Calculated properties

At the PBEsol level, the (331) surface plane of NiSi2 (nickel disilicide) (fluorite structure, unreconstructed, terrace ending in a whole Si-Ni-Si layer, vicinal to (111), third lowest-energy edge termination in PBEsol at midway chemical potentials, whose least coordinated atom is Si with 4 neighbours, with 1 more Si atom per period than the crystal and its terraces would have) (remark: not checked against measurements) shows a work function of 4.93 eV.

According to transition-state theory with Eckart tunneling on ωB97M-V//ωB97X-D3(BJ), gas-phase ligand exchange between SiH3N(CH3)2 and Al(C2H5)3 to give SiH2(CH2CH3)(N(CH3)2) and AlH(C2H5)2 (remark: not checked against measurements) has a log10 of the rate constant in cm³ molecule⁻¹ s⁻¹ (100 °C, high-pressure limit) of -23.7, a log10 of the rate constant in cm³ molecule⁻¹ s⁻¹ (200 °C, high-pressure limit) of -22.2, a log10 of the rate constant in cm³ molecule⁻¹ s⁻¹ (300 °C, high-pressure limit) of -21.2 and a log10 of the rate constant in cm³ molecule⁻¹ s⁻¹ (400 °C, high-pressure limit) of -20.5.

At the r²SCAN level, amorphous SiO2 with one added Ag atom (charge state 0, averaged over the lowest-energy site in each cell) (remark: a learned potential made the glass) shows a Bader charge of Ag of 0.10 e and a net spin moment of 1 μB.

At the r²SCAN+rVV10 on rescaled rev-vdW-DF2 geometries level, substitutional Pt at a lattice site 0.7 Å below the stepped Ir(211) surface (remark: the same calculation in rev-vdW-DF2 missed its lab check on pure metals) shows a substitution energy (Pt taken from solid Pt, Ir returned to solid Ir) of -0.19 eV and a segregation energy (from the like site 4.6 Å deep, negative if this site is favored) of -0.46 eV.

According to r²SCAN-D4//ωB97X-D3(BJ), the gas-phase dissociation MeOCH2CH2OMe → CH3OCH2CH2 + OCH3 (parent molecule: 1,2-dimethoxyethane) (remark: not checked against measurements) has a bond dissociation energy at 0 K of 3.18 eV.

At the RPBE on rescaled r²SCAN geometries level, H in an interstitial position (H_i) in Nb (niobium metal) [Im-3m] (lowest-energy site, H coordinated by 4 Nb, relative to gas-phase H2) shows a solution energy (without zero-point energy) of -0.27 eV and a solution energy (with zero-point energy from r2SCAN) of -0.17 eV.

According to ωB97M-V without VV10//ωB97X-D3(BJ), gaseous Si(NEt2)(OMe)2 (name: (diethylamido)dimethoxosilicon) (remark: not checked against measurements) has a mean static electronic polarizability of 18.2 Å³.

According to LAK on r²SCAN geometries, Ge (Fd-3m) with P on 0.463% of the Ge sites (2.0×10²⁰ cm⁻³) (periodic array of neutral dopants, at the undoped r2SCAN lattice, no spin-orbit coupling, conduction band edge taken at L) (remark: not checked against measurements) has a shift on doping of the lowest level into which the conduction band edge splits of -0.093 eV, a spectral weight of the lowest level into which the conduction band edge splits of 23 %, a shift on doping of the second-lowest level into which the conduction band edge splits of -0.024 eV and a spectral weight of the second-lowest level into which the conduction band edge splits of 74 %.

At the ωB97X-D3(BJ) level, gaseous SiH3 (name: silyl radical) shows a zero-point energy of 0.584 eV.

At the HSE06 on r²SCAN geometries level, an O atom (bonded to 2 In and 1 Ga; 3.86 Å from the defect) at interstitial H (charge +1; as a hydroxyl; nearest metals Ga at 2.4 Å, In at 2.6 Å, In at 2.9 Å, Zn at 3.0 Å and Ga at 3.1 Å) in non-crystalline In–Ga–Zn oxide with [In]:[Ga]:[Zn] = 2:3:1 (remark: such values missed their lab check; a learned potential made the glass; includes a lasting rearrangement of the glass) shows a quadrupole coupling C_Q of ¹⁷O of 5.08 MHz.

At the PBEsol level, Zr3O (zirconium oxide) [R-3c] (cell and coordinates from the r²SCAN meta-GGA) shows a product ρλ of resistivity and mean free path (constant mean free path, along a) of 47.1 ×10⁻¹⁶ Ω m², a product ρλ of resistivity and mean free path (constant mean free path, along c) of 20.1 ×10⁻¹⁶ Ω m² and a product ρλ of resistivity and mean free path (constant mean free path, from the conductivity's mean over directions) of 32.5 ×10⁻¹⁶ Ω m².

At the rev-vdW-DF2//r²SCAN+rVV10 level, the reaction O-H* + WF6 → O-WF5* + HF on TiN(111) with a full monolayer of O at the next-layer N lattice sites and 1/3 ML H bonded to O (0.93 nm² supercell) (remark: r2SCAN+rVV10 missed its lab check on barriers; crowded by its periodic images; the adsorbed molecule is an ion) shows an activation barrier (from the adsorbed state) of 0.80 eV.

According to r²SCAN on HSE06 geometries, Fe incorporated on the Hf sublattice (FeHf) in monoclinic hafnium dioxide (charge +2, spin 3, about C1 symmetry, nucleus: O with 1 Fe at 1.95 Å and 3 Hf at 2.24 to 2.64 Å, 1.95 Å from the atom with the most spin) (remark: a lower, rearranged state exists) has a quadrupole coupling eQVzz/h of ¹⁷O of -3.07 MHz and a net spin on the atom (in its Voronoi cell) of 0.167 electrons.

According to r²SCAN-D4//ωB97X-D3(BJ), the gas-phase dissociative ionization e⁻ + pyrimidine → C4H3N2⁺ (SMILES [c]1cncnc1) + H + 2 e⁻ has a thermochemical threshold energy at 0 K of 13.50 eV.

At the RPBE//rev-vdW-DF2 level, dissociation of adsorbed HF into F* and H* on Rh(111) at a F precoverage of 13.9 nm⁻² (surface cell area 1.01 nm²) (remark: an adsorbed state may be short-lived; the reactant is unbound in this method, so this means little) shows an activation barrier from the adsorbed reactant of 2.38 eV.

At the rev-vdW-DF2 on r²SCAN+rVV10 geometries level, the reaction Si-CH3 + HBr → Si-Br + CH4 of one molecule with one Si-CH3 bond in organosilicate glass (SiCOH) with two methyl groups to three Si (modelled as Si27C18O45H54) (mean over 3 typical bonds) (remark: barely checked against measurements; the glass is a bond-switching model; probably about 0.2 eV too low, to judge by coupled cluster on molecules; at some sites a higher saddle may lie on the way) shows a transition-state energy (relative to the free gas and the empty glass) of 1.50 eV and an activation barrier (from the molecule's lowest state beside the bond) of 1.86 eV.

According to r²SCAN on r²SCAN+rVV10 geometries, the reaction Si-C + HF → Si-F + H-C of one molecule with one Si-C bond in amorphous SiOCN with 11% H (modelled as Si40O40N18C10H14) (at one 1.88 Å bond picked as typical, with the attacked Si bonded to 2 O, 1 N and 1 C, and the leaving C to 2 H and 2 Si at angles of 106°, 106° and 129° to the bond) (remark: not checked against measurements; the glass is a bond-switching model) has an energy of the molecule beside the bond before it reacts (relative to the free gas and the empty glass) of -0.26 eV.

At the transition-state theory on optB88-vdW//r²SCAN+rVV10 level, the reaction BuSH → SBu* + H* (by S-H scission, opening one of the surface's Si-O bonds; BuSH = butanethiol) on (101) surface of α-cristobalite SiO2 with 4.9 single Si-OH groups per nm² (surface cell area 1.63 nm², p = 10 Pa) (remark: r2SCAN+rVV10 missed its lab check on sticking probabilities; the product can fall back, so it assumes a further step that takes 1 s; with estimated vibrations) shows a log10 of the net rate per site in s⁻¹, ignoring competing reactions (150 °C) of -25.5, a log10 of the net rate per site in s⁻¹, ignoring competing reactions (250 °C) of -23.5, a log10 of the net rate per site in s⁻¹, ignoring competing reactions (350 °C) of -22.1 and a log10 of the net rate per site in s⁻¹, ignoring competing reactions (450 °C) of -21.1.

At the ωB97M-V//ωB97X-D3(BJ) level, the gas-phase ion-pair formation e⁻ + Mo(NtBu)Me2 → Mo(NtBu)Me⁺ + CH3⁻ + e⁻ (remark: not checked against measurements) shows a thermochemical threshold energy at 0 K of 8.99 eV.

At the ωB97M-V//ωB97X-D3(BJ) level, the gas-phase dissociation As(OMe)2⁻ → As(OMe) + OCH3⁻ (remark: not checked against measurements) shows a dissociation energy at 0 K of 2.49 eV.

According to optB88-vdW//rev-vdW-DF2, the dissociation of adsorbed (CH3)3CNH2 into adsorbed (CH3)3CNH and H on Mo(111) (remark: the same calculation in rev-vdW-DF2 missed its lab check) has an activation barrier from the adsorbed reactant of 0.78 eV and an energy of the transition state relative to the gas-phase reactant of -0.67 eV.

At the r²SCAN on r²SCAN+rVV10 geometries level, the reaction Al-O + HCl → Al-Cl + H-O of one molecule with one Al-O bond in Al2O3 in non-crystalline form (lowest value found among bonds of this type) (remark: the same calculation in r2SCAN+rVV10 missed its lab check on reaction energies; a learned potential made the glass; the search is unsure in glasses with a metal; the attacked bond doesn't fully break) shows a reaction energy (from the free gas and the empty glass, negative if favourable) of -0.11 eV.

According to ωB97M-V//ωB97X-D3(BJ), gaseous Co(acac)2 (name: bis(acetylacetonato)cobalt) has a ground-state spin multiplicity of 4.

At the r²SCAN level, an extra Ag atom in amorphous TaN (relaxed from the largest voids, mean over sites) (remark: a learned potential made the glass) shows a Bader charge of Ag (at the easiest hop's saddle) of -0.21 e, a Bader volume of Ag (at the easiest hop's saddle) of 18.0 Å³, a magnetic moment of Ag (at the easiest hop's saddle) of 0.0 μB and a distance from Ag to its nearest atom (at the easiest hop's saddle) of 2.13 Å.

According to HSE06, near-interfacial O_i defect in an a-Al2O3/a-InGa3Zn2O8 stack (0.9 Å into the amorphous InGa3Zn2O8 from interface 2, bonded to 1 Al + 1 Ga + 1 O at charge +2, bonded to 1 Ga + 1 In + 1 Zn at charge -2) (remark: one site in one model; includes a wider rearrangement of the stack; the defect moves or rebonds away from this site; not converged with the cell's size; its depth differs with its charge; this method missed its lab check) has a transition level above valence band of amorphous InGa3Zn2O8 (0/-2) of 1.58 eV, a transition level below conduction band of amorphous InGa3Zn2O8 (0/-2) of 1.28 eV, a transition level above valence band of amorphous Al2O3 (0/-2) of 1.20 eV and a transition level below conduction band of amorphous Al2O3 (0/-2) of 4.24 eV.

According to r²SCAN-D4//ωB97X-D3(BJ), the gas-phase protolysis ZnCl2 + HCOOH → Zn(HCOO)Cl + HCl (remark: the same calculation in ωB97M-V missed its lab check on activation energies; the saddle lies below the separated products) has an activation enthalpy at 298 K (from separated reactants, singlet path) of -2.1 kJ/mol.

According to RPBE, an individual molybdenum adatom on a two-monolayer pseudomorphic niobium film on W(110) (remark: not checked against measurements; the added element's arrangement is assumed) has a hopping diffusion barrier in the easiest direction of 0.237 eV.

According to HSE06 on r²SCAN geometries, a Zn atom (bonded to 4 O; 3.08 Å from the defect) at an O vacancy holding two H (charge +2; as one H on metal and a hydroxyl; the missing O was bonded to 2 In, 1 Ga and 1 Zn; nearest metals Ga at 1.9 Å, In at 2.2 Å, In at 2.6 Å, Zn at 2.6 Å and Zn at 3.5 Å) in InGaZnO4 (amorphous, low density, 4.75 g/cm³) (remark: such values missed their lab check; a learned potential made the glass) has a quadrupole coupling C_Q of ⁶⁷Zn of 26.1 MHz.

At the ωB97M-V//ωB97X-D3(BJ) level, the gas-phase ion-pair formation e⁻ + C6H5F → Ph⁺ + F⁻ + e⁻ (parent molecule: fluorobenzene) (remark: not checked against measurements) shows a thermochemical threshold energy at 0 K of 10.26 eV.

At the LAK ΔSCF on r²SCAN geometries level, a Hf atom (bonded to 7 O at 1.98 to 2.62 Å; 3.5 Å into the amorphous HfO2 from the electrode's outer plane) in a stack of a-HfO2 between two TaN(001) contacts (remark: atoms' shifts narrowly missed their lab check; one small model of the interface; a final state screened by an electron from the metal, up to 1 eV under the poorly screened one; the oxide's binding energies are probably too high) shows a difference of the Hf 4f binding energy from that of gaseous HfF4 (the solid's counted from the Fermi level, and the gas's from the vacuum level) of -7.77 eV.

According to LAK, Ta-for-Al substitution in the TaN(001)/a-Al2O3/TaN(001) stack (excess O: 4.8 nm⁻²) (2.4 Å from the outer electrode plane, interface 1, nearest neighbours 4 O, 8.0×10¹³ per cm²) (remark: one site in one model; includes a wider rearrangement of the stack; only its sign was checked against measurements) has a shift of the electron barrier (positive if the effective work function rises) of 0.04 eV.

According to HSE06, the V_O+H complex in a-InZnO with In:Zn = 2:1 (remark: a learned potential made the glass; not checked against measurements; in r2SCAN it would probably ionise first at some sites) has a standard deviation over sites of the lowest single-hop barrier (charge +1, from H on metal to a hydroxyl) of 0.36 eV and a standard deviation over sites of the lowest single-hop barrier (charge +1, H moves among the metals) of 0.44 eV.